DFT results

Task: estimate the HSE06 result for Mn replacing Li in LiRb2As [#63] (1 in every 8 substituted).
Answer: theoretical widest gap near the Fermi level 0.447 eV, theoretical gap between filled and empty levels 0.319 eV, net spin moment of the cell 4 μB and largest spin moment on one atom 4.065 μB

Task: estimate the HSE06 result for monoclinic Cd$_7$S$_2$Se$_6$Zn [Pm].
Answer: theoretical widest gap near the Fermi level 1.639 eV and theoretical gap between filled and empty levels 1.639 eV

Task: estimate the HSE06 result for a neutral Cd vacancy (V$_\text{Cd}$) in monoclinic CaCd$_2$Cs$_2$S$_4$ [C2/m] (periodic cell with 36 atoms) (remark: doubtful).
Answer: net spin moment of the cell 2 μB

Q: What does N12 give for neutral interstitial Ti (Ti$_\text{i}$) in orthorhombic InPd$_2$SbTi$_2$ [Fdd2] (vs. pure elements, 24 atoms/cell) (remark: doubtful: it includes the strain energy of another functional's geometry)?
A: The formation energy is -0.18 eV.

Task: estimate the HSE06 result for the (001) surface of YGe [I41/amd] (21.3 Å film) (remark: doubtful: it includes the strain energy of another functional's geometry).
Answer: surface energy 0.98 J/m²

Task: estimate the r2SCAN result for a substitutional Si impurity at the Ge site (Si$_\text{Ge}$) (site 3 of 3) in orthorhombic AgGe$_4$Pt$_3$Sr$_2$ [C222] (1 out of 12).
Answer: density of states within about 0.4 eV of the Fermi level 0.424 states/eV per atom

Q: What does WC give for tetragonal Ni$_2$SnY$_2$ [P4/mbm] (remark: doubtful: it includes the strain energy of another functional's geometry)?
A: The formation energy is -0.60 eV per atom.

Task: estimate the LDA result for a (0001) film of TaAlSi (about 11 Å thick, with In for the outermost Al).
Answer: density of states within about 0.2 eV of the Fermi level 0.496 states/eV per atom

Q: What does LDA give for the (001) surface of CaPd2Sb [Pnma] (9.1 Å film) (remark: doubtful: it includes the strain energy of another functional's geometry)?
A: The surface energy is 1.21 J/m².

Q: What does MS-PBEl give for RuIrO4 [I41md]?
A: The formation energy is -0.78 eV per atom.

Q: What does HSE06 give for monoclinic AsAuTe [P2$_1$/c] (remark: doubtful: it includes the strain energy of another functional's geometry)?
A: The formation energy is 0.01 eV per atom.

Task: estimate the r2SCAN+D3(BJ) result for the (100) facet of orthorhombic B$_2$CY [Pbam] (13.4 Å thick film).
Answer: density of states within about 0.2 eV of the Fermi level 0.175 states/eV per atom